formula  space group  method  minimum Ni–Ga interatomic distance [Å]  minimum Sr–Ni interatomic distance [Å]  minimum La–Ni interatomic distance [Å]
SrLa$_2$Ni$_4$Ga$_2$  No. 12  r2SCAN  2.39  2.92  2.94